First-principles data

When a pair made of C at a substitutional site and the Cl interstitial (C_Si–Clᵢ) in diamond cubic silicon (space group Fd-3m, No. 227) (defect charge +1, C1 point symmetry) is calculated with r2SCAN, the bond length C-Si (the shortest at the defect, 64-site cell, one k-point) is 1.935 Å, the mean distance from Cl to 2 Si neighbours (for the defect's Cl, 64-site cell, one k-point) is 2.140 Å and the net spin moment is 0 μB. When an O atom (bonded to 3 In and 1 Zn; 3.17 Å from the defect) at an O vacancy (charge 0; the missing O was bonded to 1 In and 2 Ga; nearest metals Ga at 1.9 Å, In at 2.2 Å, Ga at 3.0 Å, In at 3.0 Å and Zn at 3.5 Å) in amorphous InGaZnO₄ is calculated with HSE06 on r2SCAN geometries (remark: such values missed their lab check; a learned potential made the glass; includes a lasting rearrangement of the glass), the quadrupole coupling C_Q of ¹⁷O is -2.39 MHz. When the aqueous cleavage of the Si-N bond of SiF3-NHSiH3 (a cluster model of silicon nitride) by water (helped by H2PO4⁻) (3 further explicit waters, etchant at 1 mol/L, associative path) is calculated with ωB97M-V/C-PCM//B3LYP-D4 (remark: this method missed its lab check; in ωB97M-V/SMD it lies below a neighboring minimum, so is no barrier from that side), the Gibbs energy of the fourth transition state relative to the separated reactants (H transfer, 25 °C) is -38.1 kJ/mol and the Gibbs energy of the seventh transition state relative to the separated reactants (H transfer, 25 °C) is -35.8 kJ/mol. When a freestanding nanowire (growth direction [111], diameter 1.24 nm) of tantalum (Ta) (space group Im-3m, No. 229) (periodic cell containing 19 atoms) is calculated with r2SCAN (remark: magnetic here, unlike the bulk, perhaps spuriously; functionals differ widely on its moments), the density of states at the Fermi level is 1.15 states/(eV atom).